Task: estimate the r2SCAN meta-GGA result for an O atom (bonded to 4 Zn; 3.05 Å from the defect) at an O vacancy (charge 0; the missing O was bonded to 2 In and 2 Zn; nearest metals In at 1.8 Å, Zn at 1.8 Å, Zn at 2.5 Å, In at 2.7 Å and Zn at 3.1 Å) in indium zinc oxide (amorphous, 1 In per 2 Zn) (remark: not checked against measurements; a learned potential made the glass; with the core hole its sign may differ).
Answer: initial-state O 1s core-level shift (CLS) from the mean O binding energy in the defect-free film 0.32 eV and initial-state contribution to the O 1s binding energy shift, referenced to the same atom with no defect present 0.07 eV

Q: What does r2SCAN+rVV10 give for the band of the bend of NH bonded to two Si (mixed with the antisymmetric Si-N stretch of NH bonded to two Si; the 2nd highest in wavenumber of 3 such; one mode per cell) at the reacting site after the step N-H* + HfI4 → N-HfI3* + HI on β-Si3N4(0001) with 6.0 NH2 and 6.0 NH per nm² (1.5 nm² cell) (remark: not checked against measurements; the product may have lower forms)?
A: The IR band intensity per simulation cell (electric field along the surface normal) is 21 km/mol.

Task: estimate the r2SCAN meta-GGA result for the complex formed by a missing Al atom and N replacing O (VAl–NO) in rhombohedral LaAlO3 (space group R-3c, No. 167) (charge +2, C1 symmetry, local vibrational mode: the highest of 3 found about its light atoms) (remark: its lab check passed, but had no case like this).
Answer: ν_harm(¹⁵N) − ν_harm(¹⁴N) for isotopic substitution of the defect N -21.4 cm⁻¹

Task: estimate the HSE06 hybrid DFT result for O vacancy with added F near the amorphous HfO2/amorphous SiO2 interface (model 2) (1.0 Å into the amorphous HfO2 from interface 1) (remark: one site in one model; not checked against measurements).
Answer: energy to release F to an interstitial site 6.0 Å into amorphous HfO2, Fermi level at the CBM of amorphous HfO2 -1.26 eV

Q: What does harmonic transition-state theory on RPBE//rev-vdW-DF2 give for the reaction Co(CH3N(CH3)CH2CHN(CH3)CH3)Cl2* → CoCl2* + CH3N(CH3)CH2CHN(CH3)CH3* on Si-terminated CoSi2(111)?
A: The lg(k_rev/s⁻¹) at 300 °C, site-normalised, unit coverages is 9.3.

Q: What does LAK on r2SCAN geometries give for an O vacancy holding one H (charge 0; as H on metal; the missing O was bonded to 2 Ga and 2 Zn; nearest metals Zn at 1.8 Å, Ga at 1.9 Å, Ga at 2.0 Å, Zn at 2.2 Å and Ga at 3.3 Å) in gallium zinc oxide (amorphous, 5 Ga per 1 Zn) (remark: not checked against measurements; a learned potential made the glass; it may ionize in a larger cell; this form is never the stable one in HSE06)?
A: The overall ESR hyperfine broadening from In, Ga and H nuclei (standard deviation σ) is 163.2 mT, the residual In, Ga and H hyperfine-induced ESR width without the dominant nucleus (SD of the full spectrum about its centre) is 11.7 mT and the spin PR (fraction of the ~170-atom supercell) is 0.024.

Q: What does HSE06 on r2SCAN geometries give for an extra Co atom in amorphous MgSiO3 (charge +1, Fermi level at mid-gap, mean over cells' lowest sites) (remark: not checked against measurements; a learned potential made the glass; the glass settled further in some cells)?
A: The E_sol (ref. free Co atom) is -2.85 eV.

Task: estimate the harmonic transition-state theory on RPBE//rev-vdW-DF2 result for the reaction HfCp(NH)Cl* → HfCp(NH)* + Cl* on Hf/N-terminated HfN(100).
Answer: base-10 logarithm of the forward reaction rate constant in s⁻¹ at 200 °C 5.1, base-10 logarithm of the forward reaction rate constant in s⁻¹ at 300 °C 6.5, base-10 logarithm of the forward reaction rate constant in s⁻¹ at 400 °C 7.4 and lg(k_rev/s⁻¹) at 300 °C, site-normalised, unit coverages 6.2

Q: What does PBE0-D3(BJ) on r2SCAN+rVV10 geometries give for one triplet O2 molecule in amorphous CaMgSi2O6 (at one cell's lowest site, centred 2.03 Å from the nearest atom of the undisturbed glass, closest contact O to O 2.62 Å) (remark: not checked against measurements; a learned potential made the glass; bonds of the glass change; the search can miss sites where the gas takes an electron or reacts)?
A: The dissolution energy (referenced to the free gas, negative if favorable) is 0.49 eV.

Task: estimate the ωB97M-V/C-PCM//B3LYP-D4 result for the aqueous cleavage of the Si-Si bond of SiH3-SiH3 (a cluster model of silicon) by water (6 further explicit waters, in pure water, associative path) (remark: this method missed its lab check; the change with temperature is unreliable).
Answer: log10 of the reaction rate per bond in 1/s from the Eyring equation for pure water at 80 °C -7.4 and log10 of the reaction rate per bond in 1/s from the Eyring equation for pure water at 160 °C -5.2

Q: What does GGA-PBEsol give for the tetragonal (P42/nmc) phase of HfO2 doped with K on 6.25% of cation sites, with 4.69% of the O sites vacant for charge compensation (stress-free, one quasi-random Hf30K2O61 cell) (remark: the same calculation in r2SCAN+rVV10 missed its lab check; the tetragonal cell is distorted, and is tetragonal only on average; the cell is held, and may deform if free)?
A: The mean strain-clamped static permittivity, electronic plus ionic is 44.4, the smallest principal static relative permittivity, strain-clamped is 23.6, the ε2^S (static, ε1^S ≤ ε2^S ≤ ε3^S, principal values) is 27.9 and the largest principal static dielectric constant at fixed strain is 81.8.

Task: estimate the LAK ΔSCF on r2SCAN geometries result for a Zr atom (bonded to 6 O at 2.04 to 2.21 Å; bonded to the added O; 3.1 Å into the monoclinic ZrO2(010) from the electrode's outer plane) at interstitial O (4.3 Å into the monoclinic ZrO2(010) from the electrode's outer plane) in a stack of monoclinic ZrO2(010) sandwiched between TiN(001) electrodes with an excess of 5.5 O atoms/nm² (remark: atoms' shifts narrowly missed their lab check; one small model of the interface; includes a wider rearrangement of the stack; without the defect, a final state screened by an electron from the metal, up to 1 eV under the poorly screened one; a final state screened by an electron from the metal, up to 1 eV under the poorly screened one).
Answer: ΔEB(Zr 3d) relative to the same atom in the defect-free system -0.47 eV

Q: What does DFT-LDA give for antipolar orthorhombic Pbca HfO2 with a gadolinium cation fraction of 6.25% and a compensating oxygen-vacancy concentration of 1.56% of O sites (clamped to the polar phase's (111) plane at -2% biaxial strain, in its own lowest orientation, one quasi-random Hf30Gd2O63 cell) (remark: not checked against measurements)?
A: The ΔE vs. polar Pca21 film is -11.6 meV per formula unit.

Task: estimate the PBEsol on HSE06 geometries result for the complex formed by Y replacing Al and C replacing Al (YAl–CAl) in sapphire (Al2O3) (charge +2, spin 1/2, about C1 symmetry, nucleus: Al with 6 O at 1.81 to 2.01 Å, 2.01 Å from the atom with the most spin).
Answer: ²⁷Al quadrupolar coupling constant -7.05 MHz and spin density integrated over the atom's Voronoi cell -0.004 electrons

Task: estimate the r2SCAN on r2SCAN+rVV10 geometries result for a C atom (in C7H9Ru; bonded to H, 2 C and Ru; one of 4 alike) of the adsorbed product of the step Ru(EtCp)2 → Ru(EtCp)* + EtCp* on bare Ir(111) (coverage 0.98 per nm²) (remark: the product may have lower forms).
Answer: Bader atomic charge q(C) in the electronic ground state -0.15 e, atoms-in-molecules (AIM) charge on C with the core vacancy present and its charge counted -1.23 e, adsorbate's uptake of Bader electrons in response to core ionisation (overstates the charge transfer) 0.87 and spread of the C 1s initial-state shifts across like atoms (highest minus lowest) 0.06 eV

Task: estimate the r2SCAN on HSE06 geometries result for the complex formed by Fe replacing Ga and B replacing Ga (FeGa–BGa) in wurtzite GaN (space group P63mc, No. 186) (charge -1, spin 2, about C1 symmetry, nucleus: Ga with 4 N at 1.91 to 1.97 Å, 3.23 Å from the atom with the most spin, mean of 2 alike) (remark: the isotropic part lacks core polarization; in a test radical the isotropic part was over 25% off the all-electron value).
Answer: isotropic hf interaction constant a of ⁶⁹Ga 10.0 MHz and b(⁶⁹Ga) (axial hf term, A∥ = a + 2b) 0.73 MHz